Calculated properties

Crystal; Space group; Case; Functional; Remark; Result
GaAl₅P₅Sb; P3m1; -; LDA; -; density of states within about 0.4 eV of the Fermi level 0.059 states/eV per atom
B2 PdAl; Pm-3m; -0.5% uniaxial strain along [111]; r²SCAN; -; "density of states within about 0.2 eV of the Fermi level 0.298 states/eV per atom; mean Fermi velocity 11.02 10⁵ m/s; energy relative to the unstrained cell 0.276 meV/atom; uniaxial stress, positive in tension -1.260 GPa"
MoCrIr₆; P4/mmm; -3% strain applied along the [100] axis; GGA-PBEsol; -; net magnetic moment 0.22 μB/atom
Si₄CSn₃; Pmm2; biaxially strained by -1% in the (001) plane; r²SCAN; -; "lattice constant a 3.893 Å; lattice constant b 7.910 Å; lattice constant c 5.635 Å; density 4.598 g/cm³; mean distance to the nearest neighbour 2.251 Å; shortest distance from Si to its first shell of neighbours 1.920 Å"
Cd3SeTe2; I4/mmm; -; SevenNet-0 (machine-learned potential); -; volume 27.5 Å³/atom
LaNi₄In; Cmmm; -; LDA; -; density of states within about 0.2 eV of the Fermi level 0.636 states/eV per atom
MnFe₃Co; I4mm; -; MEAM (force field); -; lowest optical phonon at the zone centre (negative if imaginary) 168.8 cm⁻¹
V₃ZrS₈; R3̄m; -; r2SCAN+D3(BJ); -; "density 3.607 g/cm³; mean distance to the nearest neighbour 2.392 Å; lattice constant a 6.705 Å; lattice constant c 17.75 Å; mean distance from the V site to its 6 nearest neighbours 2.382 Å"
strontium hexafluoroplumbate(IV) (SrPbF₆); R3̄; -; RPA@r2SCAN; -; formation energy -2.78 eV/atom
TaV2Rh3Ni6; C2/m; +1.5% biaxial strain in the (100) plane; r²SCAN; -; volume 12.4 Å³/atom
TaTiAl6; Cmme; at 8 GPa; r²SCAN; -; "lattice constant a 5.313 Å; lattice constant b 8.382 Å; lattice constant c 10.62 Å; density 5.486 g/cm³; mean distance to the nearest neighbour 2.642 Å; mean distance from the Ta site to its 12 nearest neighbours 2.767 Å"
MoReGaC; P3̄m1; -; GGA-PBEsol; -; lowest optical phonon at the zone centre (negative if imaginary) -53.92 cm⁻¹
FeCoMn; Pnma; -; r²SCAN; -; volume 10.0 Å³/atom
NbCu₂; Immm; -; GGA-PBEsol; -; "density 9.039 g/cm³; mean distance to the nearest neighbour 2.601 Å; lattice constant a 2.601 Å; lattice constant b 3.938 Å; lattice constant c 7.893 Å; mean distance from the Nb site to its 12 nearest neighbours 2.677 Å"
Np₃Tl; Pm3̄m; -; WC; -; net magnetic moment 3.03 μB/atom
Hf₃Pt; Pm3̄n; -; TM; -; volume 19.1 Å³/atom
TaV₇; I4/mmm; applied [001]–[100] shear of +4.5%; HSE12s+SOC; -; density of states within about 0.2 eV of the Fermi level 1.331 states/eV per atom
LaCoIn₆; P4/mmm; -; HSE; -; calculated band gap 0.00 eV
CaCdPH; P6₃mc; biaxially strained by -1% in the (0001) plane; LDA; -; mean electron effective mass 0.44 m_e
CoAu₄Cu₅; P3m1; -; GGA-PBEsol; -; net magnetic moment 0.18 μB/atom
TaMo3Ru10Co2; I4/mmm; at 10 GPa; r²SCAN; -; volume 13.3 Å³/atom
Mo₂RhAl; P4/mmm; -; GGA-PBEsol; -; volume 14.6 Å³/atom
Nb4RhCu; Cmmm; -; r²SCAN; -; volume 16.5 Å³/atom
Hg₃BeSTe₃; R3m; -; r²SCAN; without LO-TO splitting; highest zone-center phonon frequency 459 cm-1
urea (CH₄N₂O); P4̄2₁m; -; rVV10; -; hole mass (harmonic mean over directions) 4.758 m_e
RuCu₃Ni₅; I4̄m2; -; r²SCAN; -; "density 7.992 g/cm³; mean distance to the nearest neighbour 2.401 Å; lattice constant a 3.385 Å; lattice constant c 21.22 Å; mean distance from the Ni site to its first shell of neighbours 2.581 Å"
InGaSb2; P3m1; -; r²SCAN; -; lowest optical phonon at the zone centre (negative if imaginary) 33.00 cm⁻¹
K2PdH6; Fm-3m; -; WC; -; "shear modulus (Hill average) 9.26 GPa; Young's modulus (Hill average) 23.19 GPa; elastic constant C11 27.86 GPa; elastic constant C12 9.50 GPa; elastic constant C44 9.31 GPa"
Na₂ScInCl₆; R3; +2.25% strain applied along the [11̄00] axis; HSE; -; calculated band gap 3.69 eV
C8H4As2; P21/c; at 1.5 GPa; HSE06+D3(BJ); doubtful: it relaxed to a cell whose proportions differ from the given one's by over 8%; calculated band gap 1.38 eV
C2H6Cl5TaTe; Cmc21; -; HSE06+D3; -; calculated smallest direct gap 2.807 eV
B2PAs; P3m1; -; GFN1-xTB (tight binding); -; volume 12.5 Å³/atom